First-principles data

Pt(100) (Fm-3m) with a LaAlO3(01-12) (R-3c) overlayer by r²SCAN+rVV10 (remark: this method missed its lab check) => total (electronic + ionic) out-of-plane dielectric constant of the film 26.2
ZrN(100) (Fm-3m) with a MgF2(100) (P4_2/mnm) overlayer by r²SCAN+rVV10 (remark: this method missed its lab check) => total (electronic + ionic) out-of-plane dielectric constant of the film 5.32